Simulation summary

[transition-state theory on rev-vdW-DF2//r2SCAN+rVV10] clean Cu(111) surface, HfCl4 adsorbed on a full inhibitor layer of 1,3-dimethylimidazol-2-ylidene (bound by IMe → C5H7N2* + ½ H2; 3.4 per nm²), less one molecule per cell,, 1.48 nm² cell (remark: not checked against measurements; with estimated vibrations): activation energy for molecular desorption from the Arrhenius equation at 250 °C = 0.68 eV, log10 k_des (k_des in s⁻¹) for desorption of the intact molecule at 150 °C = 8.7, log10 k_des (k_des in s⁻¹) for desorption of the intact molecule at 250 °C = 10.3, log10 k_des (k_des in s⁻¹) for desorption of the intact molecule at 350 °C = 11.3
[r2SCAN+rVV10//rev-vdW-DF2] SiH₂CH₃* → CH₃* + SiH₂* on Ni-terminated δ-Ni₂Si(100) (b < a < c) (remark: not checked against measurements): energy of reaction with all species adsorbed separately = 0.82 eV
[optB88-vdW//PBE0-D3(BJ)] gas-phase reaction CH3CH(CH3)CH3 → CH3C(CH2)CH3 + H2 (remark: not checked against measurements): enthalpy of reaction at 298 K = 103.7 kJ/mol
[r2SCAN+rVV10] Zn-doped monoclinic ZrO₂ (P21/c) with Zn on 3.12% of cation sites and charge-compensating vacancies on 1.56% of O sites, clamped to the polar phase's (001) plane at 0% biaxial strain, in its own lowest orientation, one quasi-random Zr31ZnO63 cell (remark: not checked against measurements): ⟨ε^S⟩, static relative permittivity = 19.6, out-of-plane static permittivity at fixed strain, long axis along the film normal and twofold axis in plane = 16.5, mean electronic dielectric constant = 4.87, ε_min^S (static, smallest principal value) = 16.2, middle eigenvalue of the static dielectric tensor at fixed strain = 21.0, maximum principal static dielectric constant, strain-clamped = 21.6
[optB86b-vdW on r2SCAN geometries] NiAl [Pm-3m, no. 221], aluminum vacancy diffusion, self-diffusion (remark: not checked against measurements; an upper bound; activation energies built on it missed their lab check): migration energy for three-dimensional diffusion = 1.77 eV
[GGA-PBEsol] diamond-cubic Ge, argon interstitial migration, path: the lowest for long-range travel, charge 0 (remark: the same calculation in r2SCAN missed its lab check): ΔP_min, lowest principal value of the transition-state elastic dipole tensor less the orientational average of the ground-state one (P > 0 for expansion) = -10.8 eV, intermediate principal value of the saddle-point elastic dipole tensor relative to the orientation-averaged ground state (positive = expansive) = 7.2 eV, largest eigenvalue of ΔPij = Pij(saddle) − ⟨Pij(ground state)⟩ averaged over orientations (positive for lattice expansion) = 7.2 eV
[transition-state theory on ωB97M(2)//PBE0-D3(BJ)] the gas-phase reaction GeCl3(StBu) → GeCl3(SH) + Me2C=CH2 (remark: not checked against measurements): log10 of the HPL rate constant k∞ in s⁻¹ at 200 °C = -6.6, log10 of the HPL rate constant k∞ in s⁻¹ at 300 °C = -3.0, log10 of the HPL rate constant k∞ in s⁻¹ at 400 °C = -0.5
[r2SCAN+rVV10] H/O/TiN(111) with a full O layer on the next-layer N sites and an H:O ratio of 1:3, H sitting on O, 3-hexyne adsorbed, 0.93 nm² cell: supercell dipole moment change due to adsorption, positive when the positive end points to the vacuum = 0.04 e Å, Δφ on adsorption = -0.07 eV, ZPE correction to the adsorption energy = 0.03 eV, ΔS_ads^harm at 250 °C, 1 bar = -174 J/(mol K)